DFT results

Q: What does rev-vdW-DF2 give for yttrium-site barium (Ba_Y) in YB₆ [Pm3̄m] (1 in 4) (remark: doubtful: it includes the strain energy of another functional's geometry)?
A: The energy of substitution is 0.02 eV.

Q: What does DFT (PBEsol) give for Fe3Sn [P63/mmc]?
A: The mass per unit volume is 9.001 g/cc, the average nearest-neighbor distance is 2.498 angstrom, the a is 5.355 angstrom, the lattice parameter c is 4.253 angstrom and the mean nearest-neighbour (NN) distance of iron for a coordination number of 12 is 2.641 angstrom.
Experimentally, it has a = 5.46, c = 4.36 Å (D0_19, phase stable 760-900 C).

Q: What does r2SCAN meta-GGA give for a neutral cobalt-site vacancy (V_Co) (12-fold site) in Mg₂LaCo₉ [C2/m] (36-atom cell, from the pure elements)?
A: The formation energy E_f is -0.32 eV.

Q: What does r2SCAN meta-GGA give for Ti₅SeS₃ [Cm]?
A: The formation energy is -1.36 eV atom⁻¹.